DFT results

Task: estimate the PET-OMat-S (machine-learned potential) result for monoclinic InGaO3 (Cm, #8) (+1.5% strain along [010], no Poisson relaxation).
Answer: strain energy E_s 1.959 meV atom⁻¹ and uniaxial stress (tension positive) 3.222 GPa

Task: estimate the MACE-MPA-0 (machine-learned potential) result for hexagonal CuGaSe2 (P63/mmc, #194) ((0001) in-plane biaxial strain of +3%).
Answer: strain energy E_s 10.53 meV atom⁻¹ and avg. in-plane stress (+ = tension) 2.252 GPa

Task: estimate the MACE-MPA-0 (machine-learned potential) result for tetragonal ordered Zr0.5Ti0.5N (P4/mmm, #123) ((001) in-plane biaxial strain of -2.4%).
Answer: strain energy E_s 23.70 meV atom⁻¹ and avg. in-plane stress (+ = tension) -15.15 GPa

Task: estimate the PBE result for trigonal ordered ZnS0.5Se0.5 (P3m1, #156) (+2% biaxial strain parallel to (0001), zero out-of-plane strain).
Answer: strain energy E_s 6.961 meV atom⁻¹ and avg. in-plane stress (+ = tension) 2.773 GPa